First-principles data

Calculations on a hafnium–sulfur defect pair (Hf_Al–S_N) in wurtzite AlN [P63mc] (charge +1, spin 1/2, about Cs symmetry, nucleus: N with 3 Al at 1.86 to 1.88 Å and 1 Hf at 2.11 Å, 2.11 Å from the atom with the most spin) with HSE06 yield a principal ¹⁴N hyperfine value (smallest in size) of 3.15 MHz, a principal ¹⁴N hyperfine value (middle in size) of -3.18 MHz, a principal ¹⁴N hyperfine value (largest in size) of -3.46 MHz and a core-polarization part of the isotropic ¹⁴N hyperfine coupling of -1.28 MHz. With HSE06, we obtain for nitrogen on the boron site (N_B) in h-BN [P63/mmc] (at the measured lattice, charge +1, spin 1/2, about D3h symmetry, nucleus: N with 3 B at 1.42 to 1.46 Å, 2.89 Å from the atom with the most spin, mean of 3 alike) a principal ¹⁴N hyperfine value (smallest in size) of -0.14 MHz, a principal ¹⁴N hyperfine value (middle in size) of -0.51 MHz, a principal ¹⁴N hyperfine value (largest in size) of 3.75 MHz and a core-polarization part of the isotropic ¹⁴N hyperfine coupling of -1.44 MHz. With HSE06, we obtain for Ca on Ga's site next to In on Ga's site in wurtzite GaN [P63mc] (charge +1, spin 1, about Cs symmetry, nucleus: N with 3 Ga at 1.96 to 1.99 Å and 1 Ca at 2.26 Å, with the most spin, mean of 2 alike) a principal ¹⁴N hyperfine value (smallest in size) of -3.99 MHz, a principal ¹⁴N hyperfine value (middle in size) of -4.01 MHz, a principal ¹⁴N hyperfine value (largest in size) of 49.0 MHz and a core-polarization part of the isotropic ¹⁴N hyperfine coupling of -18.0 MHz.